Simulation summary

Compound, Space group, System, Functional, Remark, Result
Mn₃Sn₂Se₂, "R3̄m, no. 166", -, SCAN, doubtful: it relaxed to a cell whose proportions differ from the given one's by over 8%, calculated band gap E_g 0.00 eV
Ca₄SrTe₅, "R3̄m, no. 166", -, PET-MAD-S 1.6 (machine-learned potential), -, lowest q = 0 optical phonon frequency ν_opt (minus sign if imaginary) 44.04 cm⁻¹
Hf2TaS2Se4, P3m1, -, r2SCAN+rVV10, -, average volume per atom 23.2 Å³ per atom
double perovskite Pb₂FeMoO₆, -, -, r2SCAN, -, average volume per atom 12.6 Å³ per atom
Ca₄SbBr₅, "C2/m, no. 12", "+3% strain along the [010] axis, no transverse cell relaxation", PBEsol+D3(BJ), -, directionally averaged hole effective mass (harmonic mean) 0.615 m_e
CoPt₂Ni₉, "P3̄m1, no. 164", (0001) plane strained biaxially by -0.5%, HSE06, -, total magnetic moment per atom 0.90 Bohr magnetons per atom
NaAgZn₂F₆, "P4/mmm, no. 123", -, HSE06, -, electron effective mass m* 0.54 m_e
SrLa₂SnO₆, "R3, no. 146", "ordered, space group R3, 62% unlike pairs", mBEEF, doubtful: a label or description may not fit the structure that was computed, calculated band gap E_g 4.55 eV
Ti₂SiSbTe₂, "P4̄m2, no. 115", -, r2SCAN+D3(BJ), -, C33 148.5 GPa; C44 59.28 GPa; Poisson's ratio from the Hill-averaged bulk and shear moduli 0.256
RuFe₂ZnC, "P4/mmm, no. 123", at 15 gigapascals, r2SCAN, -, D(E) averaged from about 0.2 eV below to about 0.2 eV above E_F 0.540 states/eV per atom; spin polarization near the Fermi level -59.13 %; max. atomic spin moment m_s 2.235 μB
NiSeO₃, "Pnma, no. 62", -, MACE-MPA-0 (machine-learned potential), not the ground state, average volume per atom 11.5 Å³ per atom
CuAgAs₂N₄, "I4̄, no. 82", -, MACE-MPA-0 (machine-learned potential), -, bulk modulus B 110 GPa